First-principles data

With r²SCAN, we obtain for Fe4Ge4Sc3 (Immm) an average Sc Bader charge of 1.55 e, an average Fe Bader charge of -0.04 e and an average Ge Bader charge of -1.12 e.